DFT results

compound & symmetry & case & theory & remark & result \\
\hline
ordered Ge0.9375Si0.0625 & Pm & under uniaxial strain of -3% in the [010] direction & PBEsol & - & longest Si bond length in the first coordination shell 2.428 Å; avg. transverse strain εT 0.632 % \\
Zr3C & P6322 & - & RPBE & - & density of states N(E) averaged over approximately EF ± 0.2 eV 0.966 states/eV per atom \\
ordered Sn0.5Ge0.5Bi2Te4 & C2/m & -2.25% (001) biaxial strain & GFN1-xTB (tight binding) & doubtful: it relaxed to a cell whose proportions differ from the given one's by over 8% & V/N 27.3 Å3/atom \\
MgZn2S3 & Pmm2 & - & PBE & - & V/N 21.1 Å3/atom \\
Hg2ClI & I4mm & - & PBEsol+D3 & - & calculated smallest direct gap 2.508 eV \\
Ge8SSe3Te4 & C2/m & - & PET-MAD-S 1.6 (machine-learned potential) & - & Hill-averaged shear modulus GH 36.74 GPa; VRH Young's modulus 90.22 GPa \\
BiSbTe3 & - & 2D form & MS2 & doubtful: it includes the strain energy of another functional's geometry & ΔHf -0.14 eV atom⁻¹ \\
Sn3CO8 & P3m1 & - & PBE & doubtful: the gap is so narrow that the bands may be crossed or inverted & calculated smallest direct gap 0.144 eV \\